DFT results

Crystal  System  Theory  Remark  Result
non-crystalline InGaZnO4 formed by cooling at 3 kelvin per picosecond  Ga atom (neighbours O at 1.82, 1.83 and 1.89 Å; H at 1.63 Å; nearest metal Ga at 3.11 Å; 1.63 Å from the defect) at an O vacancy holding one H (charge +1; as H on metal; the missing O was bonded to 1 Ga and 3 Zn; nearest metals Ga at 1.8 Å, Zn at 1.9 Å, Zn at 2.9 Å, Zn at 3.1 Å and Ga at 3.3 Å)  LAK ΔSCF on r²SCAN geometries  not checked against measurements; a learned potential made the glass; includes a lasting rearrangement of the glass; without the cell's charged background, about 0.2 eV higher per unit of positive charge  gallium 2p core-level binding energy minus its mean value in the film without defects -0.09 eV
Si-substituted wurtzite AlN (cation-site fraction 12.5%) with compensating cation vacancies (cation-site fraction 4.17%)  zero stress, one Al40Si6N48 SQS supercell, coherent switching path through the planar layered-hexagonal structure  GGA-PBEsol  the same calculation in r2SCAN+rVV10 missed its lab check; real films switch at far lower fields  intrinsic coercive field from the maximum slope of the switching path, forward 26.8 MV/cm; backward-switching intrinsic Ec, from the steepest gradient of the energy–polarization path 25.6 MV/cm